Computed values

When a free-standing (101) film of 6 cation layers cut from polar orthorhombic (Pca21) ZrO2 (polar axis c, 1×2 cell, with 1 × (O²⁻ added on the positive face and O²⁻ taken off on the negative face) per 74 Å² cell) is calculated with r²SCAN+rVV10 (remark: not checked against measurements), the cation interlayer relaxation Δd_1,2 vs. bulk (counted from the P+ surface) is -20.0 %, the cation interlayer relaxation Δd_2,3 vs. bulk (counted from the P+ surface) is 7.3 %, the cation interlayer relaxation Δd_3,4 vs. bulk (counted from the P+ surface) is -2.2 %, the cation interlayer relaxation Δd_4,5 vs. bulk (counted from the P+ surface) is 3.2 % and the cation interlayer relaxation Δd_5,6 vs. bulk (counted from the P+ surface) is -8.1 %.
When the isolated neutral Cr–Tl diatomic system (lowest electronic state found, spin-unrestricted) is calculated with scalar-relativistic r²SCAN, the ⟨S²⟩ at 0.3 Å is 0.75, the ⟨S²⟩ at 0.35 Å is 0.75, the ⟨S²⟩ at 0.4 Å is 0.76, the ⟨S²⟩ at 0.45 Å is 0.76, the ⟨S²⟩ at 0.5 Å is 0.76 and the ⟨S²⟩ at 0.6 Å is 0.76.